At the r²SCAN+rVV10 level, the removal of one surface atom as SiH2(g) on Si(110):H (one H atop each top-layer Si atom) at an added H coverage of 4.8 per nm² (1.25 nm² surface cell) (remark: not checked against measurements; a rebuilt layer, which a real surface needn't reach; an upper bound) shows a removal energy (at the easiest site found, with any ligands taken from the surface) of 2.84 eV. According to r²SCAN+rVV10, the removal of one surface atom as SiBr3(g) on initially bare Si0.5Ge0.5(100), with buckled dimers (p(2×2)), after adsorbing 8.2 Br per nm² (1.23 nm² surface cell) (remark: not checked against measurements; a rebuilt layer, which a real surface needn't reach; an upper bound; one random arrangement of the alloy) has a removal energy (at the easiest site found, with any ligands taken from the surface) of 2.22 eV. According to rev-vdW-DF2//r²SCAN+rVV10, the removal of one surface atom as AlBr2(g) on aluminum (110) surface, bare before adsorption, with 8.9 × 10¹⁴ Br atoms/cm² adsorbed (0.90 nm² surface cell) (remark: not checked against measurements; a rebuilt layer, which a real surface needn't reach; an upper bound) has a removal energy (at the easiest site found, with any ligands taken from the surface) of 2.21 eV. According to rev-vdW-DF2//r²SCAN+rVV10, the removal of one surface atom as Cu(g) on copper (100) surface, bare before adsorption, with 3.9 × 10¹⁴ Br atoms/cm² adsorbed (1.01 nm² surface cell) (remark: not checked against measurements; an upper bound) has a removal energy (at the easiest site found, with any ligands taken from the surface) of 3.94 eV. At the HSE06//r²SCAN+rVV10 level, the removal of one surface atom as H2O(g) on restructured bare (001) surface of monoclinic HfO2 following uptake of 17.1 HF per nm² (1.05 nm² surface cell) (remark: not checked against measurements; a rebuilt layer, which a real surface needn't reach; an upper bound) shows a removal energy (at the easiest site found, with any ligands taken from the surface) of 0.62 eV.